With r2SCAN+rVV10, we obtain for the band of the rock of CH3 bonded to Si (the 3rd highest in wavenumber of 3 such; one mode per cell) at the reacting site after the step SiMe3(NMe2) → SiMe3* + NMe2* on bare GaN(10-10) (1.0 nm² cell) (remark: the product may have lower forms) a harmonic wavenumber of 649 1/cm and a harmonic frequency of the deuterated isotopologue (D replacing H) of 489 1/cm.
With rev-vdW-DF2, we obtain for the band of the Si-O stretch of OH bonded to Si (the lower in wavenumber of 2 such; one mode per cell) at the reacting site after the step O-H* + SiMe3(NMe2) → O-SiMe2(NMe2)* + CH4 on amorphous SiO2 with 4.1 OH per nm² (1.5 nm² cell) (remark: such values missed their lab check in r2SCAN+rVV10; one small patch, and a learned potential made the glass; the product may have lower forms) a harmonic wavenumber of 904 1/cm.
Calculations on lithium on a lattice site in rhenium [P63/mmc] with optB86b-vdW on r2SCAN geometries (remark: not checked against measurements) yield an E_sol(Li) vs. bulk Li of 1.54 eV.
Calculations on Ge on Al's site next to Mg on Al's site in α-Al2O3 [R-3c] (charge +1, spin 1/2, about C1 symmetry, nucleus: O with 4 Al at 1.86 to 1.97 Å, 2.45 Å from the atom with the most spin) with DD-PBE0 on HSE06 geometries (remark: HSE06, which gave the structure, may spread the hole too far) yield a ¹⁷O isotropic hyperfine coupling constant of -10.4 MHz, an anisotropic ¹⁷O hyperfine coupling constant b (A∥ = a + 2b) of -12.4 MHz, a ¹⁷O quadrupole coupling constant of 2.55 MHz and a Voronoi atomic spin population ρ of 0.067 electrons.
With hybrid DFT (HSE06), we obtain for a Si dangling bond (backed by two Si and one Ge, a centre of the Pb family) with added OH near the interface of SiO2 on fully strained Si0.5Ge0.5(001) (a∥ = a_Si) (0.9 Å into the Si0.5Ge0.5 from interface 1) (remark: one site in one model) a total spin magnetisation in charge state 0 of 0.00 Bohr magnetons.
With r2SCAN ΔSCF on r2SCAN+rVV10 geometries, we obtain for a surface O atom (bonded to 2 Hf, and to Ge of the adsorbate; 0.7 Å below the adsorbate-free surface's top heavy atom) beside reacted GeCl4 (split into Cl3Ge (on Hf and O) and Cl (on Hf)) on OH-terminated m-HfO2(-111) (terminal OH: 2.3 nm⁻², bridging OH: 2.3 nm⁻²) (coverage 0.76 per nm²) (remark: its lab check passed, but had no case like this; other products may be lower) an O 1s binding energy (referenced to the vacuum level of the adsorbate-free surface, calibrated to one measured line) of 535.39 eV, an O 1s binding energy shift relative to the substrate peak of 0.19 eV, an initial-state contribution to the O 1s core-level shift relative to the substrate peak of -0.03 eV and a final-state (screening) contribution to the O 1s binding energy shift from the substrate line of 0.22 eV.
Calculations on a pair made of the carbon vacancy and a sulfur atom occupying a carbon lattice site in 4H-silicon carbide (4H polytype, charge 0, C1 symmetry, atom: the defect's S, with 4 Si as neighbours) with PBEsol at r2SCAN's lattice (remark: the structure may be metastable in r2SCAN) yield a largest wavenumber from the one-atom partial Hessian (rest of the lattice frozen) of 407 1/cm.
With r2SCAN+rVV10, we obtain for layered hexagonal phase of GaN containing beryllium at 4.17% and titanium at 4.17% of the cation sites, constrained to stay flat (stress-free, one quasi-random Ga44Be2Ti2N48 cell) a crystal volume per cation-sublattice site of 22.02 Å³ and an axial ratio of 1.434.
Calculations on an aluminum atom occupying an yttrium lattice site in cubic yttria [Ia-3] (charge +2, spin 1, on the Y site with 6 O at a mean 2.28 Å, about C2 symmetry, nucleus: Y with 6 O at 2.21 to 2.37 Å, 2.32 Å from the atom with the most spin, mean of 2 alike) with PBEsol on HSE06 geometries (remark: the isotropic part lacks core polarization) yield a ⁸⁹Y isotropic hyperfine coupling constant of 2.25 MHz and a ⁸⁹Y uniaxial hyperfine constant (A∥ − a_iso)/2 of -0.07 MHz.
With DFT (r2SCAN), we obtain for an O atom (bonded to 3 In at 2.08 to 2.18 Å) in amorphous indium zinc oxide with an atomic In:Zn ratio of 2:1 (defect-free, quenched sample 4) (remark: such values missed their lab check; a learned potential made the glass) a ¹⁷O C_Q of 4.49 MHz and an electric field gradient asymmetry parameter of 0.30.
Calculations on a silicon atom occupying a zirconium lattice site in zirconium carbide [Fm-3m] with DFT (r2SCAN) yield a QTAIM atomic charge q(Si) of 2.41 e, a local magnetic moment on Si of 0 Bohr magnetons, a relaxation volume of -3.0 Å³ and a shortest Si-C interatomic distance of 1.94 Å.
With RPBE//rev-vdW-DF2, we obtain for the reaction cyclo[C(CH2CH)CHCHCHCH]* → cyclo[C(CH2C)CHCHCHCH]* + H* on Ir(100) an activation energy from the adsorbed reactant of 0.71 eV.
Calculations on bulk ZnTe (F-43m) in which 1.56% of the tellurium sites are occupied by antimony (impurity density 2.8×10²⁰ cm⁻³) (periodic array of neutral dopants, at the undoped r2SCAN+rVV10 lattice, no spin-orbit coupling) with DFT (r2SCAN) (remark: not checked against measurements) yield a Fermi level position below the VBM in a rigid-band model of the undoped host with the same number of holes of 0.102 eV and a Fermi-level density of states N(EF) for the same number of holes in rigid host bands of 4.2e+21 per eV per cm³.
With DFT (r2SCAN), we obtain for an O atom (neighbours Ga at 1.83 Å (which has 4 O), Zn at 1.87 Å (3 O), Ga at 1.87 Å (5 O); 2.49 Å from the defect) at interstitial H (charge -1; as H on metal; nearest metals Ga at 1.6 Å, Zn at 1.9 Å, Ga at 3.0 Å, Ga at 3.3 Å and Ga at 3.6 Å) in amorphous Ga-Zn oxide (Ga:Zn = 2:1) (remark: not checked against measurements; a learned potential made the glass; usually not the lowest form at this charge; includes a lasting rearrangement of the glass; without the cell's charged background, about 0.2 eV higher per unit of positive charge; with the core hole its sign may differ) a ΔEB(O 1s, initial state) with respect to the pristine-film O average of -0.48 eV and an O 1s binding energy shift in the initial-state approximation, relative to the same atom without the defect of -0.49 eV.
With DD-RSH-CAM, we obtain for W on Hf's site in HfZrO4 [Cmmm] a q_max (stable charge states) of 2 e.
With DFT (r2SCAN), we obtain for a barium atom occupying a magnesium lattice site in MgZn7Se8 [F-43m] (an ordered alloy) a nearest-neighbour Ba–Se distance, charge state +1 of 2.90 Å, a Ba displacement from the ideal lattice site, charge state +1 of 0.90 Å, a nearest-neighbour Ba–Se distance, charge state 0 of 2.96 Å and a Ba displacement from the ideal lattice site, charge state 0 of 0.86 Å.